Computed values

Compound & Space group & Case & Method & Remark & Result \\
\hline
zinc-blende GaP & F-43m & O on P's site next to Si on Ga's site, charge +1, spin 1/2, about Cs symmetry & r2SCAN on HSE06 geometries & this charge is never the stable one & total spin population on the Ga atoms 0.62 electrons; total spin population on the O atoms 0.08 electrons; total spin population on the P atoms 0.28 electrons; total spin population on the Si atoms 0.02 electrons \\
β-Ga2O3 & - & missing Ga atom neighboring S substituting for O, charge: 0 e, spin: 1/2, sites: Ga (CN = 4, mean d(Ga–O) = 1.84 Å) and O (CN = 3, mean d(O–Ga) = 1.87 Å), approx. symmetry: C1 & PBEsol on HSE06 geometries & a lower, rearranged state exists & total spin population on the Ga atoms 0.05 electrons; total spin population on the O atoms 0.45 electrons; total spin population on the S atoms 0.50 electrons \\